Computed values

orthorhombic KSrSb (Pnma, no. 62) was studied in r2SCAN+rVV10, where its density equals 3.50 g/cm³, its decomposition energy (negative if stable) equals -41 meV per atom and its cohesive energy of the solid equals 2.87 eV atom⁻¹.

HfOS (P213) was studied in DFT (r2SCAN), where its density equals 8.21 g/cm³, its decomposition energy (negative if stable) equals -4 meV per atom and its cohesive energy of the solid equals 6.86 eV atom⁻¹.

BiCu3S3 (R3m) was studied in DFT (r2SCAN), where its density equals 6.38 g/cm³, its cohesive energy of the solid equals 3.51 eV atom⁻¹ and its DOS(E$_{F}$) equals 0.025 per eV per atom. Experiment gives BiCu3S3 (wittichenite, P212121) a density of 6.19 g/cm³.

Within DFT (r2SCAN), tetragonal Ni$_{13}$Sn$_{3}$Te$_{2}$ (I4/mmm, no. 139) is found to have a density of 9.58 g/cm³, a cohesive energy of the solid of 4.24 eV atom⁻¹ and a DOS(E$_{F}$) of 0.467 per eV per atom.

LaI2 (I4/mmm) was studied in r2SCAN+rVV10, where its density equals 6.01 g/cm³, its decomposition energy (negative if stable) equals 9 meV per atom, its cohesive energy of the solid equals 4.02 eV atom⁻¹ and its DOS(E$_{F}$) equals 0.38 per eV per atom.

Within r2SCAN+rVV10, orthorhombic LaB$_{4}$N$_{5}$ (Pmn2$_{1}$, no. 31) is found to have a density of 3.88 g/cm³ and a cohesive energy of the solid of 6.77 eV atom⁻¹.

tetragonal PaOSe (P4/nmm, no. 129) was studied in DFT (r2SCAN), where its density equals 9.94 g/cm³, its decomposition energy (negative if stable) equals -70 meV per atom, its cohesive energy of the solid equals 6.73 eV atom⁻¹ and its DOS(E$_{F}$) equals 0.38 per eV per atom.

cubic SnBiAsTe (F$\bar{4}$3m, no. 216) was studied in r2SCAN+rVV10, where its density equals 7.65 g/cm³, its cohesive energy of the solid equals 3.03 eV atom⁻¹ and its DOS(E$_{F}$) equals 0.031 per eV per atom.

Within DFT (r2SCAN), orthorhombic TaCoNi$_{2}$ (Ama2, no. 40) is found to have a density of 12.44 g/cm³, a cohesive energy of the solid of 5.76 eV atom⁻¹ and a DOS(E$_{F}$) of 0.432 per eV per atom.

cubic Sr$_{2}$Pd$_{6}$B (Fm$\bar{3}$m, no. 225) was studied in DFT (PBEsol), where its density equals 9.21 g/cm³ and its DOS(E$_{F}$) equals 0.18 per eV per atom.

Within DFT (PBE), cubic Ba$_{2}$Ru (Fm$\bar{3}$m, no. 225) is found to have a density of 5.95 g/cm³, a cohesive energy of the solid of 3.07 eV atom⁻¹ and a DOS(E$_{F}$) of 0.30 per eV per atom.

rhombohedral BaBe$_{2}$O$_{3}$ (R$\bar{3}$m, no. 166) was studied in r2SCAN+rVV10, where its density equals 4.38 g/cm³ and its cohesive energy of the solid equals 5.98 eV atom⁻¹.